Ba$_3$PaPu$_2$O$_9$ (space group C2/m) / r2SCAN shifted to the HSE06 gap / long-wavelength index of refraction 2.62 / high-frequency dielectric constant ε$_∞$ 6.88 / n(589 nm) 2.36 / long-wavelength Δn 1.279 / Δn(589 nm) 0.508 / threshold energy for direct absorption of 1 per micrometer 0.92 eV
MgCu4Sb2 (space group P42/mnm) / r²SCAN / electric field gradient (EFG) V$_{zz}$ at magnesium nuclei 1.48 ×10²¹ V/m² / Mg-site field-gradient asymmetry parameter 0.51 / absolute value of eQV_zz/h at the magnesium nucleus 7.14 MHz / highest NQR transition frequency for Mg 2.05 MHz / electric field gradient (EFG) V$_{zz}$ at copper nuclei -1.45 ×10²¹ V/m² / Cu-site field-gradient asymmetry parameter 0.61
ordered CdTe$_{0.2}$S$_{0.8}$ (space group R3m) / r2SCAN+rVV10 / electron eff. mass (ab plane) 0.12 m_e / electron m* (∥ c) 0.15 m_e
Cs$_2$AgCl$_2$F$_2$ (space group Cmce) / r2SCAN+rVV10 / cesium 5p occupation number per atom 6.0 / barycentre of the filled part of the Cs 5p band referenced to the valence band edge E$_v$ -6.38 eV / silver 4d occupation number per atom 9.4 / barycentre of the filled part of the Ag 4d band referenced to the valence band edge E$_v$ -2.98 eV / chlorine 3p occupation number per atom 5.6 / barycentre of the filled part of the Cl 3p band referenced to the valence band edge E$_v$ -1.74 eV
Ca$_2$PdAuN (space group P4/mmm) / r²SCAN / average QTAIM atomic volume of Ca 13.1 Å3 / average QTAIM atomic volume of Pd 22.2 Å3 / average QTAIM atomic volume of Au 33.6 Å3 / average QTAIM atomic volume of N 13.3 Å3
TaPd12Ga3 (space group P4/mmm) / r²SCAN / enthalpy of formation -0.50 eV per atom
La$_2$Au$_3$Al$_4$Sb (space group P$\bar{4}$m2) / r²SCAN / average QTAIM charge of La 1.53 e / average QTAIM charge of Au -2.62 e / average QTAIM charge of Al 1.52 e / average QTAIM charge of Sb -1.27 e
Sc$_8$Ga$_2$Al (space group Immm) / r²SCAN / highest spin moment in any atom-centred sphere 0.57 Bohr magnetons
La4AsSeS2 (space group P2/m) / r2SCAN+rVV10 / enthalpy of formation -2.28 eV per atom
K$_2$Fe$_2$NpO$_6$ (space group Cm) / r2SCAN+U / enthalpy of formation -2.23 eV per atom
LiMnRuO$_6$ (space group C2) / r²SCAN / effective hole mass parallel to b 3.0 m_e / effective hole mass along a direction tilted 19° from the c axis 4.3 m_e / hole eff. mass (19° from bc-plane normal) 8.6 m_e
ScVRh$_2$Sb$_2$ (space group Pmn2$_1$) / r²SCAN / 44 component of the elastic stiffness tensor in Voigt notation 63.0 GPa / 55 component of the elastic stiffness tensor in Voigt notation 59.9 GPa / 66 component of the elastic stiffness tensor in Voigt notation 49.2 GPa